Simulation summary

Co-doped Σ17(410)[001] symmetric tilt grain boundary in fcc Cu, substituting on the most open Cu site, one solute atom per 0.79 nm² by DFT-r2SCAN (remark: this method missed its lab check) -> segregation energy from substitutional solution in bulk copper (negative when the solute is bound) -0.12 eV
Pt at the Cu(111)/TiN(111) coincidence interface with N-terminated TiN, one solute atom per 0.66 nm², matched at 4:3 surface cells, rotated by 30°, TiN strained by -2.4% and -2.4% by RPBE (remark: not checked against measurements; an idealized interface, with no sites tried inside the TiN) -> solute segregation energy to the lowest-energy site from a substitutional site in bulk Cu (negative if bound) -0.02 eV